Relaxed structures from a DFT study of these cases:
- an O vacancy with 2 Al in place of 2 Hf beside it near the interface of amorphous HfO2 on amorphous InGaZnO4
- an O vacancy near the interface of amorphous HfO2 on amorphous InGaZnO4

They can include metastable forms and reference structures, such as a clean host or a free molecule. Learned potentials proposed many of the starting structures, and made any amorphous part.

A periodic cell (Al2Ga20Hf38In20O159Zn20), relaxed in r2SCAN:
259
Lattice="11 0 0 0 11 0 0 0 26.3517" pbc="T T T"
O 7.927 1.072 0.082
O 6.051 8.417 0.111
In 1.718 9.34 0.262
O 4.36 5.728 0.405
O 5.205 0.11 0.488
O 3.435 8.287 0.646
Ga 0.836 4.351 0.7
O 10.336 5.588 0.795
In 9.592 2.13 0.932
Zn 5.202 2.047 1.007
O 0.196 7.942 1.132
O 7.633 9.804 1.545
O 7.171 5.445 1.621
Zn 6.942 7.49 1.583
In 4.831 9.587 1.822
In 1.86 1.053 1.921
In 9.681 9.51 1.872
O 0.716 10.298 1.882
O 0.695 2.839 1.968
O 1.808 5.385 1.974
Zn 7.245 0.625 2.062
In 3.607 6.627 2.143
O 3.627 2.173 2.216
Ga 8.988 5.523 2.17
O 8.745 7.454 2.312
O 6.578 2.453 2.374
Ga 0.652 6.798 2.517
O 9.198 3.692 2.621
O 9.204 0.922 2.725
Zn 6.162 4.261 2.833
O 5.316 7.756 2.772
O 3.184 10.468 2.84
Zn 2.936 3.819 2.861
O 1.992 7.859 3.134
O 5.823 10.876 3.409
O 4.493 4.939 3.453
O 10.433 5.939 3.623
Ga 1.615 9.644 3.61
Zn 4.206 0.959 3.735
Zn 8.118 2.46 3.836
In 0.051 3.842 3.796
O 10.267 9.281 3.951
O 1.184 0.624 4.126
O 1.958 3.985 4.537
O 7.569 5.95 4.463
In 9.037 7.584 4.511
In 10.142 0.367 4.63
In 5.686 7.141 4.729
Ga 6.777 10.341 4.862
O 3.579 6.814 5.021
O 7.192 8.6 5
O 6.757 3.179 5.084
O 10.124 2.641 5.197
O 8.134 0.574 5.304
O 3.687 1.747 5.417
In 3.58 4.787 5.542
O 2.018 9.453 5.476
Ga 7.194 4.782 5.831
In 1.957 0.665 6.137
Zn 5.398 2.111 6.085
Ga 2.924 8.018 6.199
O 5.572 5.562 6.305
O 5.908 0.052 6.353
O 9.828 7.542 6.469
O 10.915 10.784 6.553
O 4.675 8.487 6.755
Zn 0.291 8.844 6.756
Ga 10.491 3.082 6.959
Ga 7.667 0.893 7.133
O 10.999 4.806 7.328
O 8.291 4.866 7.294
O 3.127 4.46 7.54
O 1.694 7.488 7.455
Ga 4.809 10.14 7.536
Ga 9.661 6.101 7.561
O 0.874 1.978 7.685
Zn 5.567 6.969 7.684
O 9.078 2.13 7.754
O 6.371 2.158 7.78
O 3.086 10.807 7.77
Zn 1.623 5.633 8.066
O 8.422 10.594 8.221
In 10.327 0.476 8.526
O 7.176 7.223 8.695
In 7.662 3.519 8.872
O 0.476 9.623 8.918
Ga 4.105 4.594 9.143
O 4.331 6.539 9.104
O 5.737 10.397 9.073
Zn 1.829 2.515 9.239
O 10.102 6.646 9.322
In 7.53 9.131 9.35
Ga 2.262 10.118 9.296
Zn 5.416 1.487 9.453
O 3.756 2.773 9.649
O 5.937 4.574 9.679
Ga 10.789 8.271 10.007
O 3.506 8.998 10.011
O 9.265 3.874 10.133
O 2.295 5.42 10.075
O 1.96 0.578 10.368
Ga 3.062 7.178 10.411
O 6.974 2.251 10.462
In 6.133 6.565 10.513
O 9.952 0.96 10.583
Ga 9.387 5.589 10.715
O 9.196 8.836 10.718
O 1.088 3.063 10.945
O 1.31 7.902 10.979
O 6.361 8.659 11.05
Ga 4.889 9.835 11.031
O 4.981 0.673 11.191
In 8.053 0.844 11.428
Zn 0.514 0.321 11.614
In 3.338 1.835 11.57
O 7.76 5.705 11.628
Ga 1.505 4.738 11.702
O 4.346 6.659 11.746
Zn 6.862 3.643 11.882
In 10.232 2.989 12.031
O 10.622 5.228 11.999
O 3.062 3.719 12.615
O 0.035 9.725 12.636
In 9.033 8.76 12.849
O 4.403 9.502 12.778
O 8.282 2.452 12.883
Ga 3.941 5.339 12.945
Ga 1.105 8.072 12.852
O 1.933 6.197 12.99
O 5.68 4.525 13.127
O 7.951 10.671 13.082
O 0.273 1.491 13.225
O 2.889 1.021 13.434
O 10.53 7.357 13.532
Zn 5.774 8.499 13.471
Zn 7.4 5.924 13.578
O 0.7 4.002 13.696
O 7.466 7.797 13.719
Al 0.19 5.702 13.995
Zn 3.404 10.299 14.206
Zn 10.976 10.79 14.212
Hf 1.89 2.546 14.257
O 2.15 8.665 14.277
Hf 7.763 1.045 14.701
O 3.953 5.545 14.819
O 6.002 2.219 15.057
O 9.817 5.294 15.147
O 7.171 4.941 15.188
O 4.848 8.098 15.23
Hf 5.331 4.12 15.296
O 9.39 0.079 15.372
Hf 2.949 7.235 15.393
O 1.151 6.165 15.611
O 8.858 2.517 15.749
O 3.511 2.918 15.746
O 0.965 10.816 15.819
Al 8.605 4.254 15.89
O 6.604 10.871 15.884
O 0.956 2.365 15.997
O 4.038 10.59 16.035
Hf 4.908 1.254 16.548
Hf 10.386 1.28 16.67
Hf 5.725 9.152 16.695
Hf 10.598 5.998 16.949
O 7.442 8.113 16.946
O 10.503 8.044 17.13
O 2.617 8.091 17.14
Hf 1.061 9.479 17.192
O 5.671 4.353 17.288
Hf 2.089 3.287 17.534
O 0.176 4.152 17.545
O 8.664 5.065 17.473
O 5.1 7.479 17.93
O 10.455 10.57 17.977
O 6.111 1.537 18.104
Hf 6.672 6.215 18.1
O 3.686 2.141 18.214
Hf 8.902 8.79 18.228
O 9.47 1.98 18.328
O 2.311 10.346 18.414
O 2.518 4.965 18.596
O 5.161 10.01 18.564
O 7.983 10.479 18.729
O 1.201 2.007 18.761
O 10.624 6.03 19.142
Hf 3.621 8.61 19.062
Hf 5.364 3.265 19.162
Hf 10.052 3.784 19.237
O 8.062 7.208 19.228
Hf 9.668 0.484 19.743
Hf 2.692 0.857 19.739
O 5.834 5.355 19.661
O 1.69 7.904 19.658
Hf 6.386 0.294 19.845
O 9.975 8.82 20.02
Hf 1.491 5.839 20.061
O 6.938 2.573 20.214
O 8.636 4.752 20.256
O 4.661 1.299 20.421
O 0.505 0.16 20.665
O 0.53 4.094 20.653
O 4.309 7.622 20.667
O 3.091 9.975 20.681
O 9.763 2.307 20.779
O 4.295 3.791 20.793
Hf 9.311 6.635 20.818
O 8.161 0.247 21.078
Hf 0.757 9.118 21.103
O 2.359 2 21.441
Hf 4.708 5.712 21.533
O 6.064 9.883 21.479
O 0.177 6.992 21.662
Hf 7.752 3.602 21.754
O 2.572 5.862 21.788
Hf 0.473 2.315 21.885
O 8.042 7.772 21.898
O 6.557 5.203 22.221
Hf 4.241 2.358 22.341
Hf 4.24 9.228 22.281
Hf 7.961 9.731 22.431
O 2.117 8.606 22.599
O 10.133 9.537 22.604
O 8.975 5.398 22.682
O 4.112 0.248 22.863
O 6.295 2.483 22.888
O 5.132 7.366 23.074
O 4.189 4.301 23.192
O 8.885 2.801 23.276
Hf 1.593 6.815 23.279
O 0.626 0.849 23.465
O 0.539 3.455 23.521
Hf 7.26 6.684 23.51
O 8.542 0.074 24.053
O 7.245 8.744 24.116
O 3.316 2.148 24.329
Hf 9.733 4.428 24.34
Hf 10.45 10.429 24.405
Hf 7.423 1.966 24.544
O 0.149 6.033 24.53
O 4.014 9.276 24.497
O 6.157 0.333 24.595
O 2.997 6.312 24.617
Hf 4.163 0.252 24.884
O 5.931 5.854 24.886
O 0.622 8.694 24.92
Hf 1.244 2.065 25.011
O 8.596 6.344 25.076
Hf 3.984 4.343 25.157
Hf 4.601 7.412 25.283
O 8.22 3.643 25.531
O 5.546 3.108 25.777
Hf 10.211 7.292 25.802
Hf 7.289 10.02 25.793
O 10.738 3.308 25.897
O 9.296 9.23 25.917
O 10.846 0.787 25.957
O 2.25 3.707 26.03
O 2.412 0.397 26.133
Zn 6.79 4.744 26.225

A periodic cell (Al2Ga20Hf38In20O159Zn20), relaxed in r2SCAN:
259
Lattice="11 0 0 0 11 0 0 0 26.3517" pbc="T T T"
O 7.887 1.039 0.081
O 6.04 8.413 0.115
In 1.715 9.326 0.233
O 4.383 5.707 0.417
O 5.178 0.11 0.482
Ga 0.87 4.34 0.71
O 3.429 8.276 0.653
O 10.371 5.596 0.836
In 9.543 2.158 0.883
Zn 5.199 2.039 0.987
O 0.205 7.951 1.125
O 7.64 9.783 1.543
O 7.185 5.454 1.628
Zn 6.955 7.508 1.588
In 4.824 9.581 1.811
In 1.872 1.054 1.898
In 9.694 9.521 1.854
O 0.729 10.3 1.871
Zn 7.243 0.613 2.047
O 0.735 2.852 1.992
O 1.83 5.381 1.987
In 3.62 6.62 2.141
O 3.636 2.179 2.213
Ga 9 5.528 2.185
O 8.76 7.455 2.321
O 6.57 2.457 2.366
Ga 0.658 6.792 2.502
O 9.211 3.699 2.627
O 9.196 0.948 2.714
Zn 6.144 4.268 2.791
O 5.322 7.756 2.783
O 3.193 10.472 2.847
Zn 2.934 3.809 2.896
O 1.993 7.851 3.15
O 5.842 10.881 3.403
O 4.503 4.93 3.477
O 10.448 5.944 3.637
Ga 1.617 9.643 3.594
Zn 4.226 0.968 3.72
Zn 8.106 2.478 3.794
In 0.067 3.848 3.795
O 10.274 9.308 3.943
O 1.19 0.63 4.12
O 7.596 5.974 4.511
In 9.057 7.605 4.507
In 10.155 0.389 4.62
O 1.967 4.002 4.585
In 5.712 7.144 4.737
Ga 6.805 10.364 4.857
O 3.607 6.801 5.043
O 7.21 8.621 5.011
O 6.814 3.2 5.102
O 10.182 2.658 5.233
O 8.162 0.603 5.314
O 3.712 1.775 5.404
O 2.027 9.463 5.469
In 3.613 4.774 5.572
Ga 7.231 4.798 5.872
In 1.974 0.679 6.11
Zn 5.432 2.136 6.055
Ga 2.934 8.028 6.179
O 5.925 0.093 6.33
O 5.596 5.562 6.346
O 9.87 7.555 6.453
O 10.927 10.781 6.569
O 4.681 8.502 6.748
Zn 0.317 8.854 6.76
Ga 10.585 3.105 6.974
Ga 7.705 0.953 7.128
O 0.027 4.827 7.446
O 8.312 4.919 7.366
O 1.729 7.512 7.468
Ga 4.819 10.17 7.49
O 3.189 4.466 7.608
Ga 9.704 6.156 7.585
O 0.952 1.969 7.659
Zn 5.546 6.997 7.698
O 6.41 2.215 7.756
O 9.152 2.203 7.818
O 3.102 10.84 7.755
Zn 1.686 5.664 8.093
O 8.441 10.653 8.219
In 10.364 0.486 8.532
O 7.155 7.292 8.704
In 7.715 3.518 8.895
O 0.527 9.668 9.018
O 5.73 10.434 9.028
Zn 1.975 2.467 9.195
Ga 4.202 4.605 9.193
O 4.399 6.542 9.199
O 10.091 6.782 9.326
In 7.511 9.196 9.33
Ga 2.317 10.151 9.291
Zn 5.513 1.408 9.448
O 3.864 2.769 9.716
O 6.032 4.573 9.809
O 3.546 9.002 9.985
O 2.349 5.484 10.112
Ga 10.829 8.357 10.177
O 2.111 0.627 10.397
O 7.149 2.034 10.355
In 6.175 6.637 10.537
Ga 3.048 7.238 10.5
O 10.026 0.961 10.604
O 0.847 3.16 10.612
O 8.882 4.035 10.602
O 9.186 9.038 10.739
Ga 9.387 5.788 10.755
O 6.356 8.762 11.094
Ga 4.828 9.823 11.147
O 1.349 7.96 11.172
O 5.143 0.626 11.289
In 8.128 0.607 11.448
Ga 1.411 4.646 11.511
Zn 0.64 0.267 11.592
In 3.514 1.79 11.624
O 7.956 6.428 11.702
Zn 7.021 3.403 11.798
O 10.844 5.689 11.802
O 4.344 6.713 11.842
In 10.206 2.827 11.939
O 2.998 3.812 12.45
O 0.104 9.815 12.687
Ga 4.174 5.19 12.823
In 8.636 8.57 12.788
O 4.028 9.431 12.775
O 8.327 2.264 12.882
O 5.868 4.433 12.916
O 0.409 1.518 13.14
Ga 0.958 8.218 13.123
O 7.973 10.579 13.176
O 0.578 4.047 13.303
O 3.015 1.144 13.508
Zn 7.262 5.938 13.521
Zn 5.331 8.311 13.515
O 1.686 6.498 13.65
O 10.25 7.47 13.553
Al 10.985 5.772 13.676
O 7.072 7.783 13.86
Hf 1.875 2.667 14.155
Zn 10.923 10.894 14.236
Zn 3.218 10.325 14.32
O 4.123 5.529 14.635
Hf 7.837 1.025 14.781
O 1.841 8.793 14.781
O 6.053 2.23 15.074
O 7.291 4.867 15.07
O 10.064 5.306 15.17
Hf 5.425 4.119 15.342
O 4.641 8.046 15.32
Hf 2.831 7.035 15.425
O 9.466 0.145 15.473
O 3.551 2.997 15.681
O 1.058 0.128 15.791
O 8.947 2.566 15.752
O 0.905 2.681 15.808
Al 8.739 4.302 15.855
O 6.595 10.859 15.89
O 4.032 10.59 16.052
O 1.653 5.575 16.313
Hf 4.911 1.261 16.523
Hf 5.708 9.116 16.677
Hf 10.566 1.425 16.761
O 7.456 8.101 16.92
Hf 1.15 9.5 16.919
Hf 10.781 5.915 17.047
O 10.63 7.973 17.02
O 2.599 8.009 17.182
O 5.715 4.385 17.276
Hf 2.114 3.454 17.405
O 8.703 5.103 17.437
O 0.083 3.978 17.677
O 5.137 7.46 17.943
O 10.514 10.498 17.887
O 6.104 1.532 18.082
O 3.682 2.225 18.143
Hf 6.727 6.235 18.132
Hf 8.993 8.775 18.115
O 2.306 10.245 18.339
O 1.22 1.827 18.363
O 9.428 1.9 18.377
O 5.159 9.975 18.532
O 7.994 10.402 18.677
O 2.561 4.841 18.808
Hf 3.575 8.549 19.014
Hf 5.34 3.258 19.159
O 10.637 5.995 19.178
O 8.129 7.235 19.204
Hf 9.944 3.71 19.313
Hf 2.643 0.833 19.594
Hf 9.667 0.363 19.696
O 5.838 5.349 19.665
O 1.722 7.798 19.725
Hf 6.366 0.244 19.784
O 10.015 8.855 19.97
O 6.927 2.577 20.203
Hf 1.473 5.757 20.157
O 4.636 1.274 20.343
O 8.584 4.775 20.297
O 0.549 0.169 20.593
O 3.039 9.951 20.628
O 0.465 4.007 20.68
O 4.302 7.609 20.674
O 9.746 2.202 20.806
O 4.323 3.777 20.816
Hf 9.311 6.655 20.82
O 8.129 0.193 21.017
Hf 0.818 9.106 21.036
O 2.339 1.995 21.312
Hf 4.686 5.711 21.536
O 6.035 9.873 21.465
O 0.159 6.994 21.7
Hf 7.666 3.602 21.768
Hf 0.464 2.217 21.862
O 2.555 5.851 21.867
O 8.019 7.773 21.886
O 6.521 5.205 22.248
Hf 4.214 9.207 22.238
Hf 4.193 2.32 22.3
Hf 7.933 9.736 22.414
O 2.11 8.623 22.595
O 10.104 9.561 22.568
O 8.948 5.416 22.718
O 4.078 0.225 22.831
O 6.235 2.449 22.881
O 5.115 7.362 23.086
O 4.16 4.273 23.197
O 8.788 2.818 23.296
Hf 1.567 6.856 23.323
O 0.658 0.79 23.456
O 0.474 3.381 23.513
Hf 7.264 6.681 23.514
O 8.521 0.067 24.05
O 7.249 8.723 24.12
O 3.285 2.115 24.301
Hf 9.721 4.392 24.334
Hf 10.432 10.404 24.371
O 0.13 6.001 24.542
O 3.984 9.258 24.495
O 6.134 0.295 24.579
Hf 7.352 1.963 24.561
O 2.98 6.309 24.651
Hf 4.139 0.23 24.856
O 5.925 5.834 24.88
O 0.614 8.646 24.892
Hf 1.227 2.053 24.998
Hf 3.994 4.332 25.149
O 8.571 6.31 25.124
Hf 4.596 7.404 25.273
O 8.257 3.586 25.615
O 5.573 3.077 25.739
Hf 10.2 7.262 25.813
Hf 7.289 10.001 25.782
O 10.807 0.795 25.93
O 10.762 3.325 25.914
O 9.3 9.213 25.91
O 2.27 3.677 26.029
O 2.393 0.378 26.125
Zn 6.831 4.764 26.212

A periodic cell (Al2Ga20Hf38In20O159Zn20, charge +1, net moment 1 μB), relaxed in r2SCAN:
259
Lattice="11 0 0 0 11 0 0 0 26.3517" pbc="T T T"
O 8.005 1.162 0.069
O 6.085 8.524 0.083
O 4.378 5.87 0.275
In 1.711 9.475 0.28
O 5.238 0.235 0.489
O 3.45 8.431 0.579
Ga 0.833 4.389 0.723
O 10.335 5.625 0.71
In 9.679 2.096 0.985
Zn 5.157 2.152 1.033
O 0.187 7.973 1.181
O 7.206 5.525 1.502
O 7.693 9.884 1.512
Zn 6.887 7.538 1.584
In 4.861 9.696 1.81
In 9.682 9.449 1.944
O 0.729 10.348 1.946
In 1.892 1.144 1.994
O 0.646 2.859 1.97
O 1.798 5.44 1.992
In 3.597 6.727 1.978
Zn 7.249 0.679 2.104
Ga 9.012 5.581 2.091
O 3.613 2.337 2.315
O 6.534 2.513 2.421
O 8.659 7.457 2.394
O 9.177 3.762 2.587
Ga 0.678 6.862 2.611
Zn 6.186 4.362 2.674
O 9.177 1.008 2.815
O 5.251 7.847 2.764
O 3.234 10.622 2.824
Zn 3.011 4.023 3.016
O 2.072 7.904 3.146
O 4.59 5.175 3.292
O 5.837 10.936 3.435
O 10.411 5.971 3.627
Ga 1.762 9.714 3.609
Zn 4.277 1.122 3.784
Zn 8.111 2.534 3.818
In 10.983 3.853 3.805
O 10.083 9.22 4.018
O 1.155 0.597 4.198
O 1.87 4.009 4.581
O 7.353 5.819 4.593
In 8.827 7.537 4.607
In 10.091 0.275 4.678
In 5.426 6.873 4.658
Ga 6.594 10.21 4.948
O 6.922 8.438 5.049
O 10.066 2.638 5.217
O 6.899 2.943 5.268
O 3.406 6.453 5.271
O 8.059 0.342 5.365
O 2.263 9.471 5.392
O 3.63 1.993 5.498
In 3.356 4.391 5.945
Ga 7.049 4.616 5.961
In 1.941 0.512 6.192
Zn 5.39 1.951 6.17
Ga 2.762 7.893 6.179
O 5.549 10.902 6.319
O 5.337 5.095 6.532
O 9.515 7.509 6.643
O 10.896 10.624 6.593
O 4.505 8.239 6.856
Ga 10.494 3.096 6.956
Ga 7.788 0.979 7.068
Zn 0.009 8.73 7.068
O 10.809 4.825 7.485
O 8.081 4.857 7.476
O 1.506 7.481 7.456
O 0.839 1.895 7.57
Ga 4.59 9.92 7.578
Zn 5.232 6.674 7.73
O 6.428 2.025 7.793
O 9.123 2.158 7.827
Ga 9.443 6.091 7.805
O 2.876 10.569 7.878
O 2.795 4.216 7.974
Zn 1.429 5.665 8.22
O 8.392 10.617 8.156
In 10.327 0.454 8.544
O 6.829 7.126 8.767
Zn 1.996 2.46 8.978
In 7.628 3.406 8.976
In 7.483 9.004 8.959
O 0.183 9.564 9.099
O 5.671 10.13 9.082
O 3.955 2.253 9.33
O 4.202 6.118 9.316
Zn 5.562 1.101 9.4
Ga 4.15 4.179 9.432
O 9.768 6.857 9.535
Ga 2.051 9.796 9.459
O 3.565 8.727 9.794
O 5.971 4.29 10.091
O 1.566 5.792 10.182
O 2.093 0.381 10.43
O 7.084 1.881 10.383
O 8.912 4.134 10.43
Ga 2.892 7.059 10.448
Ga 10.51 8.42 10.542
O 9.908 1.007 10.595
O 0.832 2.874 10.572
In 5.981 6.39 10.598
O 8.705 9.315 10.679
O 1.392 8.3 10.943
Ga 4.643 9.681 11.012
O 3.325 3.917 11.145
Ga 9.248 5.844 11.058
O 5.07 0.414 11.354
In 8.069 0.388 11.366
In 3.473 1.719 11.43
Ga 1.382 4.403 11.371
O 5.957 8.446 11.486
Zn 0.593 0.623 11.561
In 9.882 2.883 11.799
O 7.645 6.338 11.838
Zn 6.566 3.136 11.876
O 4.065 6.483 11.931
O 10.624 4.989 12.224
O 9.958 7.497 12.205
In 7.928 8.437 12.513
O 3.486 9.306 12.598
O 0.25 9.967 12.567
Ga 3.706 4.859 12.823
Ga 1.653 8.771 12.795
O 8.075 2.204 12.869
O 5.162 3.672 13.101
Zn 4.951 7.818 13.149
O 0.13 1.838 13.179
O 1.97 4.087 13.198
O 7.702 10.5 13.158
Al 10.823 6.391 13.346
O 2.934 1.179 13.385
O 1.474 6.986 13.492
Zn 10.855 10.926 14.1
Zn 3.412 10.456 14.218
O 6.889 7.957 14.253
Hf 1.744 2.443 14.364
O 3.914 5.511 14.62
Hf 7.645 1.016 14.659
O 9.897 6.27 14.836
O 1.827 9.095 14.812
O 7.046 4.786 14.93
Zn 7.95 6.505 14.949
O 4.471 7.97 14.96
Hf 5.16 3.969 15.133
O 9.398 0.234 15.248
O 5.87 2.046 15.31
Hf 2.66 7.149 15.313
O 1.068 0.526 15.61
O 3.248 3.099 15.681
O 8.566 2.522 15.902
O 4.3 10.356 15.867
O 0.574 2.946 15.993
Hf 5.962 8.855 15.991
O 6.78 10.721 15.976
O 1.427 5.794 16.156
Al 7.727 3.986 16.373
Hf 10.277 1.472 16.601
O 7.771 7.957 16.735
Hf 10.603 6.147 16.799
Hf 1.282 9.736 16.772
Hf 5.11 0.875 16.907
O 10.759 8.177 16.991
O 2.67 8.177 17.087
O 6.09 4.265 17.21
O 8.568 5.317 17.174
Hf 2.146 3.542 17.443
O 0.081 4.257 17.608
O 5.375 7.744 17.667
O 10.572 10.691 17.704
O 3.85 2.271 18.085
Hf 6.869 6.397 18.119
Hf 9.102 8.93 18.081
O 6.423 1.671 18.158
O 2.442 10.541 18.159
O 9.547 2.028 18.387
O 5.151 10.409 18.508
O 2.676 5.024 18.65
O 1.335 2.222 18.692
O 8.1 10.511 18.669
Hf 3.748 8.8 18.833
O 10.724 6.075 19.029
Hf 5.48 3.338 19.155
O 8.264 7.36 19.191
Hf 10.231 3.722 19.391
O 5.885 5.475 19.549
Hf 2.793 0.992 19.637
O 1.858 8 19.602
Hf 9.856 0.433 19.694
Hf 6.548 0.427 19.847
O 10.17 9.165 19.845
Hf 1.595 5.988 20.006
O 8.733 4.766 20.179
O 7.032 2.681 20.28
O 4.774 1.452 20.365
O 0.75 0.265 20.54
O 4.454 7.773 20.458
O 3.155 10.088 20.539
O 0.637 4.224 20.741
O 9.993 2.248 20.803
O 4.424 3.924 20.775
Hf 9.407 6.633 20.812
O 8.32 0.31 21.019
Hf 0.966 9.245 20.968
O 2.488 2.114 21.376
Hf 4.774 5.885 21.442
O 6.183 9.995 21.434
O 0.255 7.12 21.537
O 2.667 6.033 21.73
Hf 7.788 3.732 21.797
O 8.194 7.857 21.837
Hf 0.637 2.375 21.941
O 6.624 5.359 22.142
Hf 4.33 9.367 22.175
Hf 4.329 2.489 22.31
Hf 8.085 9.814 22.38
O 2.218 8.741 22.532
O 10.242 9.65 22.531
O 9.06 5.456 22.615
O 4.217 0.367 22.807
O 6.384 2.61 22.922
O 5.171 7.497 22.955
O 9.008 2.87 23.218
O 4.242 4.411 23.162
Hf 1.654 6.962 23.232
O 0.747 0.904 23.465
Hf 7.342 6.805 23.469
O 0.641 3.523 23.565
O 8.636 0.144 24.019
O 7.308 8.836 24.054
O 3.36 2.238 24.302
Hf 9.82 4.49 24.328
O 4.102 9.399 24.412
Hf 10.543 10.472 24.36
Hf 7.567 2.008 24.502
O 0.215 6.123 24.453
O 3.04 6.445 24.538
O 6.239 0.426 24.596
O 6.009 6.025 24.81
Hf 4.241 0.355 24.853
O 0.713 8.749 24.901
O 8.685 6.446 24.993
Hf 1.312 2.112 25.052
Hf 3.961 4.44 25.118
Hf 4.654 7.543 25.192
O 8.208 3.763 25.391
O 5.481 3.267 25.844
Hf 10.287 7.355 25.767
Hf 7.371 10.088 25.776
O 10.736 3.321 25.899
O 9.358 9.267 25.865
O 10.924 0.785 25.951
O 2.253 3.788 26.039
O 2.486 0.502 26.149
Zn 6.78 4.821 26.122
